Relaxed structures from a DFT study of one impact of a neutral 25 eV Ar atom on bare α-quartz SiO2(0001), closed by siloxane bridges; incident along the normal, on a line that passes 1.66 Å from O at the top and 1.59 Å from O 0.2 Å below the top

They can include metastable forms, forms that only their symmetry keeps from distorting, and reference structures, such as a clean host or a free molecule. Many lattices were held, and may come from another functional. Learned potentials proposed many of the starting structures, and made any amorphous part.

A slab (14 H, 77 O and 35 Si atoms), relaxed in r2SCAN with the first 49 atoms held:
126
Lattice="6.4392 11.153 0 -12.8784 0 0 0 0 21.9" pbc="T T F"
O -7.98 0.035 2
H 0.004 0.703 2.009
O 0.299 1.628 2
H -4.596 2.296 2.009
O -4.301 3.221 2
H -9.195 3.89 2.009
O -8.9 4.815 2
H -0.916 5.483 2.009
O -0.621 6.408 2
H -5.515 7.076 2.009
O -5.221 8.001 2
H 2.764 8.669 2.009
O 3.058 9.595 2
H -1.836 10.263 2.009
H -6.244 0.006 2.192
H -10.844 1.599 2.192
H -2.565 3.192 2.192
H -7.164 4.786 2.192
H 1.115 6.379 2.192
H -3.485 7.972 2.192
H 4.794 9.565 2.192
O -5.337 0.274 2.441
O -9.937 1.867 2.441
O -1.658 3.46 2.441
O -6.257 5.053 2.441
O 2.022 6.647 2.441
O -2.578 8.24 2.441
O -7.177 9.833 2.441
Si -8.772 0.968 3.098
Si -0.493 2.562 3.098
Si -5.092 4.155 3.098
Si 3.186 5.748 3.098
Si -1.413 7.341 3.098
Si -6.012 8.935 3.098
Si 2.267 10.528 3.098
O -3.202 0.513 3.697
O -7.801 2.107 3.697
O 0.478 3.7 3.697
O -4.122 5.293 3.697
O -8.721 6.887 3.697
O -0.442 8.48 3.697
O -5.042 10.073 3.697
O -0.869 1.538 4.291
O -5.468 3.131 4.291
O -10.068 4.724 4.291
O -1.789 6.317 4.291
O -6.388 7.911 4.291
O 1.891 9.504 4.291
O -2.709 11.097 4.291
Si -2.14 0.742 4.9
Si -6.739 2.335 4.899
Si 1.54 3.929 4.899
Si -3.059 5.522 4.899
Si -7.659 7.115 4.899
Si 0.622 8.706 4.899
Si -3.979 10.301 4.899
O -6.332 0.899 5.503
O -10.931 2.492 5.503
O -2.65 4.087 5.503
O -7.252 5.679 5.503
O 1.031 7.271 5.503
O -3.57 8.866 5.503
O 4.703 10.458 5.504
O -11.028 0 6.126
O -2.746 1.594 6.127
O -7.346 3.187 6.126
O 0.93 4.78 6.125
O -3.665 6.374 6.127
O -8.267 7.966 6.127
O 0.017 9.558 6.127
Si -11.017 1.483 6.755
Si -2.737 3.078 6.757
Si -7.337 4.671 6.758
Si 0.942 6.263 6.757
Si -3.656 7.858 6.757
Si 4.619 9.449 6.757
Si 0.022 11.042 6.756
O -5.167 0.209 7.737
O 0.556 1.585 7.721
O -9.764 1.799 7.735
O -4.043 3.182 7.722
O -1.486 3.397 7.737
O -8.642 4.77 7.723
O -6.085 4.991 7.737
O -0.363 6.369 7.722
O 2.195 6.578 7.737
O -4.961 7.964 7.722
O -2.404 8.174 7.737
O 3.314 9.55 7.723
O -7.006 9.767 7.736
O -1.285 11.142 7.721
Si 0.521 1.425 9.35
Si -4.998 7.8 9.35
Si -1.32 10.982 9.349
Si -5.034 0.302 9.355
Si -9.632 1.894 9.354
Si -4.079 3.019 9.35
Si -1.353 3.488 9.356
Si -8.678 4.61 9.351
Si -5.953 5.084 9.355
Si -0.399 6.204 9.35
Si 2.327 6.674 9.355
Si -2.273 8.268 9.356
Si 3.28 9.39 9.351
Si -6.873 9.862 9.354
O -3.997 1.461 9.752
O -8.593 3.051 9.751
O -0.313 4.646 9.751
O -4.914 6.242 9.751
O 3.364 7.832 9.753
O -1.234 9.425 9.752
O -5.834 11.02 9.751
O -9.105 0.482 9.931
O -0.824 2.077 9.932
O -5.424 3.673 9.932
O 2.856 5.263 9.932
O -1.745 6.856 9.932
O -6.343 8.451 9.932
O 1.935 10.045 9.933
O -6.487 0.594 9.987
O -11.084 2.189 9.986
O -2.805 3.781 9.989
O -7.405 5.375 9.988
O 0.874 6.968 9.987
O -3.725 8.564 9.987
O 4.553 10.154 9.987

A slab after an impact (1 Ar, 14 H, 77 O and 35 Si atoms), relaxed in r2SCAN with the first 49 atoms held:
127
Lattice="6.4392 11.153 0 -12.8784 0 0 0 0 21.9" pbc="T T F"
O -7.98 0.035 2
H 0.004 0.703 2.009
O 0.299 1.628 2
H -4.596 2.296 2.009
O -4.301 3.221 2
H -9.195 3.89 2.009
O -8.9 4.815 2
H -0.916 5.483 2.009
O -0.621 6.408 2
H -5.515 7.076 2.009
O -5.221 8.001 2
H 2.764 8.669 2.009
O 3.058 9.595 2
H -1.836 10.263 2.009
H -6.244 0.006 2.192
H -10.844 1.599 2.192
H -2.565 3.192 2.192
H -7.164 4.786 2.192
H 1.115 6.379 2.192
H -3.485 7.972 2.192
H 4.794 9.565 2.192
O -5.337 0.274 2.441
O -9.937 1.867 2.441
O -1.658 3.46 2.441
O -6.257 5.053 2.441
O 2.022 6.647 2.441
O -2.578 8.24 2.441
O -7.177 9.833 2.441
Si -8.772 0.968 3.098
Si -0.493 2.562 3.098
Si -5.092 4.155 3.098
Si 3.186 5.748 3.098
Si -1.413 7.341 3.098
Si -6.012 8.935 3.098
Si 2.267 10.528 3.098
O -3.202 0.513 3.697
O -7.801 2.107 3.697
O 0.478 3.7 3.697
O -4.122 5.293 3.697
O -8.721 6.887 3.697
O -0.442 8.48 3.697
O -5.042 10.073 3.697
O -0.869 1.538 4.291
O -5.468 3.131 4.291
O -10.068 4.724 4.291
O -1.789 6.317 4.291
O -6.388 7.911 4.291
O 1.891 9.504 4.291
O -2.709 11.097 4.291
Si -2.159 0.783 4.907
Si -6.776 2.391 4.912
Si 1.549 3.918 4.9
Si -3.064 5.529 4.901
Si -7.695 7.189 4.915
Si 0.619 8.709 4.894
Si -3.978 10.307 4.906
O -10.895 2.499 5.536
O -2.641 4.11 5.532
O 1.03 7.282 5.514
O -3.565 8.871 5.508
O 4.714 10.528 5.54
O -6.422 1.005 5.677
O -7.246 5.854 5.663
O -7.471 3.401 5.949
O -2.799 1.637 6.12
O 0.936 4.777 6.118
O -3.705 6.377 6.111
O 4.504 8.064 6.083
O -0.022 9.58 6.082
O -10.971 0.013 6.158
Si -10.97 1.494 6.802
Si -2.735 3.106 6.791
Si -7.367 4.759 6.82
Si 0.951 6.256 6.755
Si -3.666 7.853 6.752
Si 4.594 9.508 6.775
Si -0.031 11.005 6.817
O -0.353 6.335 7.722
O 2.208 6.569 7.733
O -4.969 7.978 7.718
O -2.407 8.107 7.74
O -7.009 9.753 7.744
O -5.221 0.059 7.833
O 0.589 1.574 7.751
O -9.754 1.826 7.837
O -4.003 3.237 7.805
O -1.46 3.372 7.756
O -8.631 4.741 7.848
O -6.103 5.021 7.818
O 3.318 9.613 7.774
O -1.331 10.984 7.798
Ar -6.76 2.359 8.251
Si -0.385 6.157 9.348
Si -4.998 7.801 9.341
Si -5.056 0.225 9.445
Si 0.531 1.367 9.372
Si -4.039 3.027 9.434
Si -1.308 3.442 9.376
Si -5.937 5.095 9.44
Si 2.324 6.69 9.352
Si -2.284 8.176 9.36
Si 3.314 9.394 9.394
Si -6.863 9.83 9.361
Si -1.34 10.866 9.432
Si -9.655 1.868 9.47
Si -8.694 4.608 9.48
O -0.255 4.599 9.749
O 3.39 7.825 9.741
O -5.797 10.96 9.747
O -4.068 1.45 9.768
O -4.892 6.261 9.767
O -1.245 9.308 9.806
O -0.826 2.007 9.931
O -1.763 6.755 9.919
O -6.356 8.414 9.931
O -9.098 0.444 9.98
O -8.726 3.075 9.972
O 2.834 5.302 9.983
O 0.862 6.98 9.969
O -3.721 8.546 9.983
O 1.993 10.015 10.043
O 4.589 10.144 10.036
O -6.499 0.406 10.14
O -11.116 2.11 10.098
O -2.73 3.716 10.078
O -5.311 3.757 10.085
O -7.388 5.324 10.115

A slab after an impact (1 Ar, 14 H, 77 O and 35 Si atoms), relaxed in r2SCAN with the first 49 atoms held:
127
Lattice="6.4392 11.153 0 -12.8784 0 0 0 0 21.9" pbc="T T F"
O -7.98 0.035 2
H 0.004 0.703 2.009
O 0.299 1.628 2
H -4.596 2.296 2.009
O -4.301 3.221 2
H -9.195 3.89 2.009
O -8.9 4.815 2
H -0.916 5.483 2.009
O -0.621 6.408 2
H -5.515 7.076 2.009
O -5.221 8.001 2
H 2.764 8.669 2.009
O 3.058 9.595 2
H -1.836 10.263 2.009
H -6.244 0.006 2.192
H -10.844 1.599 2.192
H -2.565 3.192 2.192
H -7.164 4.786 2.192
H 1.115 6.379 2.192
H -3.485 7.972 2.192
H 4.794 9.565 2.192
O -5.337 0.274 2.441
O -9.937 1.867 2.441
O -1.658 3.46 2.441
O -6.257 5.053 2.441
O 2.022 6.647 2.441
O -2.578 8.24 2.441
O -7.177 9.833 2.441
Si -8.772 0.968 3.098
Si -0.493 2.562 3.098
Si -5.092 4.155 3.098
Si 3.186 5.748 3.098
Si -1.413 7.341 3.098
Si -6.012 8.935 3.098
Si 2.267 10.528 3.098
O -3.202 0.513 3.697
O -7.801 2.107 3.697
O 0.478 3.7 3.697
O -4.122 5.293 3.697
O -8.721 6.887 3.697
O -0.442 8.48 3.697
O -5.042 10.073 3.697
O -0.869 1.538 4.291
O -5.468 3.131 4.291
O -10.068 4.724 4.291
O -1.789 6.317 4.291
O -6.388 7.911 4.291
O 1.891 9.504 4.291
O -2.709 11.097 4.291
Si -2.159 0.782 4.906
Si -6.775 2.39 4.915
Si 1.546 3.922 4.901
Si -3.065 5.533 4.902
Si -7.694 7.189 4.915
Si 0.618 8.71 4.895
Si -3.979 10.308 4.904
O -10.894 2.506 5.54
O -2.648 4.113 5.536
O 1.029 7.283 5.514
O -3.553 8.879 5.516
O 4.71 10.527 5.541
O -6.432 1.004 5.691
O -7.245 5.854 5.665
O -7.471 3.399 5.954
O -10.989 0.017 6.144
O -2.801 1.639 6.117
O 0.93 4.781 6.117
O -3.687 6.39 6.117
O 4.503 8.062 6.083
O -0.023 9.579 6.087
Si -10.975 1.494 6.798
Si -2.739 3.106 6.791
Si -7.369 4.758 6.82
Si 0.944 6.259 6.756
Si -3.653 7.864 6.764
Si 4.592 9.507 6.775
Si -0.033 11 6.833
O 0.585 1.578 7.748
O -0.36 6.342 7.722
O 2.203 6.572 7.733
O -4.965 7.98 7.72
O -7.009 9.756 7.741
O -5.213 0.057 7.837
O -9.756 1.806 7.836
O -4.008 3.236 7.805
O -1.464 3.373 7.755
O -8.635 4.745 7.845
O -6.105 5.017 7.818
O -2.404 8.13 7.766
O 3.315 9.612 7.773
O -1.32 10.954 7.836
Ar -6.763 2.358 8.26
Si -0.391 6.16 9.348
Si -5.005 7.797 9.343
Si -5.053 0.226 9.45
Si 0.528 1.368 9.37
Si -4.04 3.029 9.434
Si -1.31 3.444 9.374
Si -5.942 5.093 9.44
Si 2.319 6.692 9.352
Si -2.291 8.184 9.392
Si 3.313 9.394 9.394
Si -6.866 9.832 9.358
Si -9.657 1.868 9.469
Si -8.699 4.61 9.477
Si -1.337 10.86 9.471
O -0.257 4.601 9.746
O 3.387 7.825 9.739
O -5.799 10.961 9.742
O -4.065 1.453 9.77
O -4.898 6.257 9.77
O -0.827 2.01 9.929
O -1.769 6.752 9.926
O -6.364 8.412 9.926
O -1.269 9.311 9.899
O -9.096 0.451 9.998
O -8.73 3.077 9.965
O 2.829 5.304 9.981
O 0.856 6.985 9.968
O -3.737 8.54 10.003
O 1.992 10.014 10.047
O 4.587 10.146 10.035
O -11.119 2.111 10.093
O -2.732 3.722 10.074
O -5.313 3.756 10.085
O -7.392 5.323 10.113
O -6.491 0.408 10.155
